According to r²SCAN, the N<sub>S</sub>–V<sub>S</sub> pair in tungstenite (tungsten disulfide) (#194) (2H structure, lattice parameters fixed at measured values, net charge -1) (remark: such values missed their lab check, which had only other elements) has an initial-state chemical shift of the tungsten 4f binding energy for one atom 3.4 Å from the centre of the defect, referenced to the perfect lattice of -0.55 eV, an initial-state chemical shift of the tungsten 4f binding energy for one atom 3.5 Å from the centre of the defect, referenced to the perfect lattice of -0.43 eV, an average initial-state S 2p core-level shift (CLS, binding-energy scale) from pristine bulk for 2 atoms in the shell 4.1 Å from the defect center, lower in value of the shell's 2 environments of -0.46 eV, a mean S 2p BE shift vs. defect-free bulk in the initial-state approximation (2 atoms 4.1 Å from the defect centre, higher-valued of 2 groups at this distance) of -0.38 eV, an initial-state chemical shift of the sulfur 2p binding energy for one atom 4.6 Å from the centre of the defect, referenced to the perfect lattice of -0.37 eV and an initial-state chemical shift of the sulfur 2p binding energy for one atom 4.7 Å from the centre of the defect, referenced to the perfect lattice of -0.45 eV. At the r²SCAN level, the O<sub>Se</sub>–H<sub>i</sub> pair in 2H-tungsten diselenide (2H structure, lattice parameters fixed at measured values, net charge +1) (remark: such values missed their lab check, which had only other elements) shows a W 4f binding-energy shift from the defect-free crystal in the initial-state approximation (average of 3 atoms 2.5 Å from the defect center) of 0.71 eV, a Se 3d binding-energy shift from the defect-free crystal in the initial-state approximation (average of 6 atoms 3.2 Å from the defect center) of 0.36 eV, an initial-state chemical shift of the selenium 3d binding energy for one atom 3.3 Å from the centre of the defect, referenced to the perfect lattice of 0.43 eV, a Se 3d binding-energy shift from the defect-free crystal in the initial-state approximation (average of 3 atoms 3.7 Å from the defect center) of 0.21 eV, an initial-state chemical shift of the tungsten 4f binding energy for one atom 4.1 Å from the centre of the defect, referenced to the perfect lattice of 0.35 eV and a Se 3d binding-energy shift from the defect-free crystal in the initial-state approximation (average of 4 atoms 4.6 Å from the defect center) of 0.42 eV.